Task: estimate the DFT (r2SCAN) result for tetragonal CuMnS2 in P-4m2.
Answer: Cu magnetic moment -0.20 μ_B, Mn magnetic moment 3.90 μ_B and S magnetic moment -0.08 μ_B

Q: What does DFT (r2SCAN) give for monoclinic ScHf2 in C2/c?
A: The position of the reflectivity dip is 660 nm and the reflectivity at the dip is 48 %.

Task: estimate the r2SCAN+rVV10 result for C10H14Cl2MnN2O2 in P-1.
Answer: me* at 8° from [111] 3.8 m0, me* at 19° from [01−1] 17 m0 and effective electron mass at 20° to the a direction 39 m0

Task: estimate the hybrid DFT (HSE06) result for triclinic C22H20CuN4O6 in P-1.
Answer: computed direct band gap 3.35 eV